First-principles data

We ran r²SCAN on a C vacancy near the interface of SiO2 on 4H-SiC(11-20) (3.8 Å into the 4H-SiC from interface 2, at a site bonded to 4 Si) (remark: one site in one model; a metastable level in HSE06; includes a wider rearrangement of the stack; the same calculation in HSE06 missed its lab check) and found that its Fermi level above the 4H-SiC VBM at which charge states 0 and -1 have equal formation energy is 2.41 eV.